crystal, space group, theory, average volume per atom [Å³/atom]
zinc iodide, P-4m2, r2SCAN+rVV10, 36
CsNbS2, R3m, DFT (r2SCAN), 23